Computed values

InScN₂ (P4/mmm)
functional: PBEsol
m_e*: 0.11 mₑ